| Crystal | Space group | System | Method | Result |
|---|---|---|---|---|
| Ca3LaSe4 | Cmmm | - | LDA | density of states N(E) averaged over approximately EF ± 0.2 eV 0.281 states/eV per atom |
| C28H14O6 | P21/c | at 8 gigapascals | HSE06+D3(BJ) | conduction-band effective mass 1.50 m_e |